DFT results

Task: estimate the optB86b-vdW result for a neutral Au-on-Ni antisite defect (next to 2 Au, 4 Ni and 6 Zn) in monoclinic Ni6AuZn5 (#10) (24-atom supercell, elemental reference states) (remark: doubtful: it includes the strain energy of another functional's geometry).
Answer: defect formation energy 0.72 eV

Q: What does DFT-PBEsol give for tetragonal Mo2CoNi (#139)?
A: The energy of formation is 0.00 eV/atom.

Q: What does DFT-PBEsol give for MgCdTeSe (Cc)?
A: The energy of formation is -0.74 eV/atom.

Q: What does BEEF-vdW give for the (010) face of monoclinic MgAu3Zn4 (#12) (3.6-Å-thick slab) (remark: doubtful)?
A: The density of states within about 0.2 eV of the Fermi level is 0.368 states/eV per atom.

Q: What does r²SCAN+rVV10 give for the (010) face of orthorhombic Ca3Zn4 (#71) (11.1-Å-thick slab)?
A: The surface energy is 0.98 J/m2.

Task: estimate the DFT (r2SCAN) result for Sb substituting for N (site 6 of 8) in orthorhombic YScN2 (#25) (1 out of 16).
Answer: theoretical gap between filled and empty levels 0.168 eV

Q: What does hybrid DFT (HSE06) give for Ti substituting for Zr (next to 2 C and 4 N) in triclinic Hf3Zr3CN3 (#1) (1 out of 9) (remark: doubtful: it includes the strain energy of another functional's geometry)?
A: The substitution energy is 0.57 eV.

Task: estimate the EAM (force field) result for Fe6Co3Ni3Pt2 (Amm2).
Answer: bulk modulus 189 GPa

Task: estimate the PET-MAD-S 1.6 (machine-learned potential) result for a neutral As vacancy in tetragonal LaRhNiSnAs (#129) (30-atom supercell, elemental reference states).
Answer: defect formation energy 3.67 eV

Task: estimate the SevenNet-l3i5 (machine-learned potential) result for the neutral O self-interstitial in trigonal Na2SO3 (#147) (36-atom supercell, elemental reference states).
Answer: defect formation energy -2.51 eV

Task: estimate the rev-vdW-DF2 result for the (010) face of double perovskite Sr2YSbO6 (11.7-Å-thick slab).
Answer: electron affinity 3.58 eV

Task: estimate the DFT-PBEsol result for tetragonal Pt3Ni2Au (#123).
Answer: bulk modulus 239 GPa